We ran r2SCAN+rVV10 on In2CuAgSe4 (I-4) and found that its slope of ω(P) for the highest-energy phonon is 5.6 cm-1/GPa, its Grüneisen parameter of the highest-frequency mode is 1.55, its minimum Grüneisen coefficient of vibrational modes with wavenumbers of at least 50 cm-1 is -1.1 and its volumetric elastic modulus is 60 GPa.